First-principles data

The reaction O-SiH3* + H2O → O-SiH2(OH)* + H2 (co-reactant's ligand exchange; following O-H* + SiH3(NiPr2) → O-SiH3* + HNiPr2; the grafted Si is bonded to one O of the surface) on amorphous SiO$_{2}$ with 4.1×10¹⁴ OH/cm² (1.45 nm² cell) was studied in r2SCAN+rVV10 (remark: one patch of a glass that a learned potential made), where its d(Si–O) at the TS (bond formed) equals 1.77 Å, its d(H–O) at the TS (bond formed) equals 1.39 Å, its d(H–H) at the TS (bond formed) equals 1.02 Å, its R(O-H) in the transition-state geometry, shorter of the two bonds broken equals 1.06 Å, its TS bond length of the longer of the two O–H bonds that are cleaved equals 1.19 Å and its d(Si–H) at the TS (bond cleaved) equals 1.73 Å.